Simulation summary

Q: What does HSE06 give for a neutral N_{i} center in In7Te in Fm-3m, No. 225 (32 atoms/cell)?
A: The D(E) averaged from about 0.4 eV below to about 0.4 eV above EF is 0.404 states/eV per atom.

Q: What does BEEF-vdW give for TaTiVSnS8 in P2/m?
A: The D(E) averaged from about 0.4 eV below to about 0.4 eV above EF is 0.337 states/eV per atom, the spin polarisation in the vicinity of the Fermi level is 58.50 %, the maximum local spin moment is 1.570 μ_B and the ΔE_mix vs. P2/m TaV2SnS8 and P2/m TaTi2SnS8 is -1.879 meV per atom.

Task: estimate the r2SCAN+SOC result for ordered Ga0.5Al0.5Sb in C222, No. 21.
Answer: D(E) averaged from about 0.4 eV below to about 0.4 eV above EF 0.345 states/eV per atom

Q: What does r²SCAN give for vanadium on the titanium site (site 1 of 2) in ordered Hf0.5Ti2.5NbN4 in I4/mmm, No. 139 (1/10 substitution)?
A: The D(E) averaged from about 0.4 eV below to about 0.4 eV above EF is 0.436 states/eV per atom, the spin polarisation in the vicinity of the Fermi level is -2.39 %, the net spin magnetic moment per cell is 0.930 μ_B and the maximum local spin moment is 1.681 μ_B.

Task: estimate the HSEsol result for a Cd_{Zn} center in CaZnF5 in C2/c, No. 15 (1/4 substitution).
Answer: D(E) averaged from about 0.4 eV below to about 0.4 eV above EF 0.340 states/eV per atom

Q: What does PBEsol give for a neutral Ge vacancy (5-fold site) in La2AgCu4Ge3 in P-4m2 (30-atom cell)?
A: The D(E) averaged from about 0.4 eV below to about 0.4 eV above EF is 0.439 states/eV per atom.

Task: estimate the HSE06 result for a neutral Vac_{Y} center (next to 2 Pd and 2 Se) in Y7Pd2Se2 in Imm2, No. 44 (33 atoms/cell).
Answer: D(E) averaged from about 0.4 eV below to about 0.4 eV above EF 0.651 states/eV per atom

Q: What does PBEsol give for a neutral Ta_{Ti} center in Ta2TiC3 in P-3m1, No. 164 (48 atoms/cell)?
A: The D(E) averaged from about 0.4 eV below to about 0.4 eV above EF is 0.311 states/eV per atom.